Computed values

HISS predicts that a Ga dangling bond (backed by three As) with Mg in place of the Ga near the interface of Al2O3 on In0.5Ga0.5As(110) (0.8 Å into the In0.5Ga0.5As from interface 2, the lower (110) face of In0.5Ga0.5As against Al2O3) (remark: one site in one model; shallow levels aren't counted) has a thermodynamically stable charge state for all Fermi levels in the In0.5Ga0.5As gap of 0.00 e.